Computed values

| crystal | symmetry | system | functional | result |
|---|---|---|---|---|
| WMoRuO₉ | No. 99 | biaxially strained by +2% in the (110) plane | TPSS | elastic strain energy 8.683 meV/atom; ⟨σ_∥⟩ (tension positive) 4.946 GPa |
| NbSeTe | No. 156 | - | PBE+D3(BJ) | volume 23.2 Å3/atom |